## InGaZnO4 (amorphous, quench rate = 3 K/ps), O atom (bonded to 3 In and 1 Ga; to 3 In without the defect; 3.46 Å from the defect) at an O vacancy (charge 0; the missing O was bonded to 1 In, 1 Ga and 2 Zn; nearest metals In at 1.5 Å, Ga at 1.8 Å, Zn at 2.2 Å, Zn at 2.7 Å and Ga at 3.5 Å)
LAK on r²SCAN geometries results
remark: such values missed their lab check; a learned potential made the glass; includes a lasting rearrangement of the glass
quadrupole coupling C_Q of ¹⁷O: 1.43 MHz